Calculated properties

crystal; space group; system; theory; remark; result
Lu4S5O; C2, #5; substitutional As on the S site (AsS) (site 3 of 3), 5% As; PBE0; -; "calculated electronic gap between occupied and empty levels 2.212 eV; M_tot per cell 1 μ_B; maximum atom-resolved spin moment 0.399 μ_B"
ordered Ge0.5Si2.5N4; Pm, #6; neutral N self-interstitial (N_i), 28-atom cell; HSE06@PBE; -; "calculated electronic gap between occupied and empty levels 2.719 eV; M_tot per cell 1 μ_B; maximum atom-resolved spin moment 0.296 μ_B"
GeSi3; Cm; neutral Si vacancy (site 1 of 9), 36-atom cell; AM05; -; calculated electronic gap between occupied and empty levels 0.000 eV
Sn3S2Se4; P3m1, #156; substitutional Sb on the Sn site (SbSn) (site 3 of 3), 1 in 12; PBE; -; calculated electronic gap between occupied and empty levels 0.000 eV
Ge5Si; Cm, #8; under +1.5% of biaxial strain in the (11-20) plane ({110} on the underlying cubic axes); r2SCAN; -; calculated electronic gap between occupied and empty levels 0.068 eV
cadmium mercury zinc sulfide CdHgZnS3; P3m1, #156; substitutional Sb on the S site (SbS) (next to 1 Cd and 3 Zn), 16.7% Sb; PBEsol; -; calculated electronic gap between occupied and empty levels 0.000 eV
ordered Al0.25In0.25Ga0.5Sb; Pm, #6; substitutional Te on the Sb site (TeSb) (next to 2 Al, 1 Ga and 1 In), 25% Te; r²SCAN+D3(BJ); -; calculated electronic gap between occupied and empty levels 0.000 eV
Sn2Ge3Si3; P3m1; In substituting for Sn (next to 1 Ge and 3 Si), 25% In; r²SCAN0; -; calculated electronic gap between occupied and empty levels 0.000 eV
BC8; -; sheet, middle pair; HSE06; doubtful: the moment doesn't fit the electron count, so bands are partly filled on this k-mesh; "calculated electronic gap between occupied and empty levels 0.000 eV; M_tot per cell 1 μ_B; maximum atom-resolved spin moment 0.084 μ_B"
InSbTe3; -; Bi substituting for Te (next to 3 In and 3 Sb) in a sheet, 1 in 12; PBE; -; calculated electronic gap between occupied and empty levels 0.000 eV
ordered Si0.5Ge0.5; Cm, #8; neutral Ge vacancy (VGe) (next to 1 Ge and 3 Si), 36-atom cell; PBE; -; calculated electronic gap between occupied and empty levels 0.000 eV
ordered Sn0.0625Si0.4375Ge0.5; P1, #1; neutral Si vacancy (VSi) (site 6 of 7), 32-atom cell; LDA; -; calculated electronic gap between occupied and empty levels 0.000 eV
GeS; R3m; -; HSE06@PBE; -; calculated electronic gap between occupied and empty levels 0.022 eV
ε-FeSi; P2_13, #198; neutral Fe vacancy (VFe), 32-atom cell; PBE; -; calculated electronic gap between occupied and empty levels 0.016 eV
Ga2In3As5; Cm; -; rev-vdW-DF2; -; calculated electronic gap between occupied and empty levels 0.000 eV
3C-SiC; -; substitutional Ga on the Si site (GaSi), 1 in 16; PBE0; -; "calculated electronic gap between occupied and empty levels 0.000 eV; maximum atom-resolved spin moment 0.073 μ_B"
hafnium tungsten oxide HfWO5; Pmma, #51; -; PBEsol; -; calculated electronic gap between occupied and empty levels 0.124 eV
ordered MoS0.5Se0.5Te; P3m1, #156; substitutional Sb on the Te site (SbTe) (site 1 of 2), 1 in 8; PBE+D3(BJ); -; calculated electronic gap between occupied and empty levels 0.000 eV
wurtzite InN; P63mc; Cd substituting for In, 12.5% Cd; PBE+D3(BJ); -; calculated electronic gap between occupied and empty levels 0.000 eV
InGaAl2Sb4; P3m1; Pb substituting for In, 1 in 4; LAK; -; calculated electronic gap between occupied and empty levels 0.000 eV
In4As3P; P-43m; -; LDA; -; calculated electronic gap between occupied and empty levels 0.000 eV
CuAu-ordered In0.5Ga0.5Sb; -; neutral Ga antisite on the Sb site (GaSb), 32-atom cell; SCAN; -; calculated electronic gap between occupied and empty levels 0.000 eV
ordered Mg0.5Cd0.25Zn0.25S; R-3m, #166; substitutional Cl on the S site (ClS) (next to 3 Cd and 3 Mg), 25% Cl; rSCAN; -; calculated electronic gap between occupied and empty levels 0.000 eV
PdSeS; P2_1/c, #14; substitutional Ir on the Pd site (IrPd) (site 2 of 2), 25% Ir; revTPSS; -; calculated electronic gap between occupied and empty levels 0.000 eV
hafnium titanium vanadium oxide HfTi2VO8; Pm, #6; neutral O vacancy (Vac_O) (site 8 of 8), 24-atom cell; HSE06; -; "calculated electronic gap between occupied and empty levels 1.633 eV; M_tot per cell 2 μ_B; maximum atom-resolved spin moment 0.980 μ_B"
B2NP; Cm, #8; substitutional Si on the N site (SiN) (site 1 of 3), 1 in 8; PBEsol; -; calculated electronic gap between occupied and empty levels 0.000 eV
copper zinc tin sulfide Cu2ZnSnS4; I-42m, #121; substitutional Sb on the Sn site (SbSn), 1 in 4; PBE; -; calculated electronic gap between occupied and empty levels 0.000 eV
ordered MoSe0.5Te1.5; P3m1, #156; neutral Mo vacancy (VMo) (site 1 of 4), 36-atom cell; optB88-vdW; -; calculated electronic gap between occupied and empty levels 0.000 eV
sodium zinc arsenide NaZnAs; P4/nmm, #129; neutral Na antisite on the As site (NaAs), under +2.25% of biaxial strain in the (001) plane, 24-atom cell; PBEsol; -; calculated electronic gap between occupied and empty levels 0.000 eV
cubic BaF2; Fm-3m, #225; substitutional La on the Ba site (LaBa), 1 in 8; PBE; -; calculated electronic gap between occupied and empty levels 0.000 eV
MoSeTe; P-6m2, #187; neutral Mo antisite on the Se site (MoSe), 24-atom cell; HSE06; -; "calculated electronic gap between occupied and empty levels 0.632 eV; maximum atom-resolved spin moment 2.120 μ_B"
Cd3S2Se; C2, #5; substitutional Bi on the Se site (BiSe), 1 in 4; PBE+D3; -; calculated electronic gap between occupied and empty levels 0.000 eV